{"compound": "Sb4SiSe8", "space_group": "F-43m", "method": "MS2", "mean atomic volume [A^3/atom]": 29}
{"compound": "NaBeP", "space_group": "P4/nmm", "method": "PET-OMat-S (machine-learned potential)", "mean atomic volume [A^3/atom]": 16}
{"compound": "Sc6PdSi2", "space_group": "P31m", "system": "Bi replacing Si (Bi_Si), 1/6 substitution", "method": "r²SCAN", "remark": "doubtful: the cells may differ in a second way, such as a distortion that only some of them made, so their differences needn't come from the stated change", "unit-cell parameter a [angstrom]": 7.431, "lattice constant c [angstrom]": 3.933, "average distance from the impurity site to the 9 nearest atoms [angstrom]": 3.057, "ΔV_atom/V_atom [%]": 1.991}
{"compound": "InSeF", "space_group": "C2/m", "method": "PBEsol+D3(BJ)", "theoretical minimum direct band gap [eV]": 1.424}
{"compound": "Ti2Ni3", "space_group": "Cmcm", "method": "GGA-PBEsol", "mean atomic volume [A^3/atom]": 12}
{"compound": "L12 Ni3Si", "system": "Re replacing Si (Re_Si), 1/8 substitution", "method": "DFT-LDA", "density of states within about 0.4 eV of the Fermi energy [states/eV per atom]": 0.639}
{"compound": "ordered Cd0.8Zn0.2Se0.2Te0.8", "space_group": "Cm", "system": "neutral Te vacancy (V_Te) (site 2 of 4), pure-element reservoirs, 30-atom supercell", "method": "HSE", "remark": "doubtful: it includes the strain energy of another functional's geometry", "defect formation enthalpy ΔHf [eV]": 2.9}
{"compound": "ordered In0.5Ga0.375Al0.125P", "space_group": "Cm", "system": "neutral P vacancy (V_P) (next to 1 Al and 3 In), periodic cell with 32 atoms", "method": "r²SCAN", "average outward relaxation of the first-neighbor shell around the defect [angstrom]": -0.193, "largest displacement magnitude among host-lattice atoms [angstrom]": 0.321}
{"compound": "Be2Zn3S3Se2", "space_group": "R3m", "system": "neutral Se vacancy (V_Se) (next to 4 Zn), periodic cell with 70 atoms", "method": "r²SCAN", "average outward relaxation of the first-neighbor shell around the defect [angstrom]": -0.325, "largest displacement magnitude among host-lattice atoms [angstrom]": 0.622}
{"compound": "Au6Ag", "space_group": "P4/mmm", "system": "Ni replacing Ag (Ni_Ag), 1/4 substitution", "method": "GGA-PBEsol", "energy of substitution [eV]": 0.5}
{"compound": "PbZrO3", "space_group": "R-3c", "experiment": "PbZrO3 (Pbam): refractive index 2.2 (at 589 nm, greatest principal value)", "method": "GGA-PBEsol", "threshold energy for strong absorption (10 per micrometer) [eV]": 3.087, "reflectivity R(λ = 589 nm) [%]": 22.50, "index of refraction n for 589 nm light": 2.805, "imaginary refractive index (589 nm)": 0.000, "index of refraction n for 193 nm light": 2.484, "imaginary refractive index (193 nm)": 2.267}
{"compound": "CoAg2Cu3", "space_group": "P-3m1", "method": "GGA-PBEsol", "unit-cell parameter a [angstrom]": 2.661, "lattice constant c [angstrom]": 12.84, "crystal density [g/cm3]": 9.813, "mean NN distance [angstrom]": 2.572, "separation of the closest pair of atoms [angstrom]": 2.483}